Formula  Symmetry  System  Method  Remark  ΔE_sub [eV]
Cu7Al  Fm-3m  lead incorporated on the aluminum sublattice (Pb_Al), substituted fraction x = 1/4  r2SCAN+SOC  -  2.16
MgScPt  P31m  palladium incorporated on the platinum sublattice (Pd_Pt) (next to 6 Mg and 3 Sc), substituted fraction x = 1/18  LDA  doubtful: it includes the strain energy of another functional's geometry  0.68
ordered LaZn2Sn0.5Ge1.5  C222  silicon incorporated on the germanium sublattice (Si_Ge) (4-fold site), substituted fraction x = 1/9  PET-MAD-S 1.6 (machine-learned potential)  -  0.27
YCuMnTe3  Cmcm  gallium incorporated on the manganese sublattice (Ga_Mn), substituted fraction x = 1/6  r2SCAN+rVV10  -  0.61
zincblende InAs  -  mercury incorporated on the indium sublattice (Hg_In), substituted fraction x = 1/16  LDA  doubtful: it includes the strain energy of another functional's geometry  1.02
ZnCN2  C2  Ca substituting for Zn, 1 in 8  PET-OMat-S+D3(BJ) (machine-learned potential)  -  -2.80
BiSbOS2  Cmme  arsenic incorporated on the sulfur sublattice (As_S) (4-fold site), substituted fraction x = 1/12  rVV10  doubtful  1.34
HfZrFe4  F-43m  Ru substituting for Fe, 1 in 16  LDA  doubtful: it includes the strain energy of another functional's geometry  0.07
ordered Mg0.25Zn0.75O  Cc  copper incorporated on the zinc sublattice (Cu_Zn) (site 3 of 3), substituted fraction x = 1/12  HSE06  doubtful: it includes the strain energy of another functional's geometry  2.36
SnF3  Fm-3m  Al substituting for Sn (site 2 of 2), 1 in 8  LDA  doubtful: it includes the strain energy of another functional's geometry  -3.37
Cs2AuBi  Cmcm  phosphorus incorporated on the bismuth sublattice (P_Bi), substituted fraction x = 1/8  r2SCAN  -  -0.02
cubic PdSe2  -  bismuth incorporated on the palladium sublattice (Bi_Pd), substituted fraction x = 1/8  PET-MAD-S 1.6 (machine-learned potential)  -  0.81
Ti2CrZn  P4/mmm  tantalum incorporated on the titanium sublattice (Ta_Ti), substituted fraction x = 1/16  OFR2  doubtful: it includes the strain energy of another functional's geometry  0.18
Pd4Cu3As  I4/mmm  Ga substituting for As, 1 in 4  r2SCAN  -  -1.31
alpha-MoB2  P6/mmm  nitrogen incorporated on the boron sublattice (N_B), substituted fraction x = 1/16  r2SCAN  doubtful  2.04
ordered Sn0.8Ge0.2Se  I4  lead incorporated on the germanium sublattice (Pb_Ge), substituted fraction x = 1/4  PBEsol  -  -0.63
Nb3Au  Pm-3n  germanium incorporated on the gold sublattice (Ge_Au), substituted fraction x = 1/8  PBEsol  -  -0.94
Ti2PtNiSi2  R3m  Y substituting for Ti (10-fold site), 1 in 8  HSE06  doubtful: it includes the strain energy of another functional's geometry  0.94
SiBiTe3  -  Ge substituting for Bi in a sheet, 1 in 6  PET-OMat-S+D3(BJ) (machine-learned potential)  -  0.45
CaY3Al8  R3m  gallium incorporated on the aluminum sublattice (Ga_Al) (site 3 of 4), substituted fraction x = 1/32  PBEsol  -  -0.21
Ag6InSn  P-6m2  Ga substituting for Sn, 1 in 6  r2SCAN  -  -0.03
ZnGa4GeN6  Cm  tin incorporated on the gallium sublattice (Sn_Ga) (site 1 of 2), substituted fraction x = 1/12  PBEsol  -  2.70
TaWV2S8  Pmm2  antimony incorporated on the vanadium sublattice (Sb_V) (site 1 of 2), substituted fraction x = 1/4  r2SCAN+rVV10  doubtful  4.79
Y5Si3  P63/mcm  Ga substituting for Si, 1 in 12  HSE06  -  0.51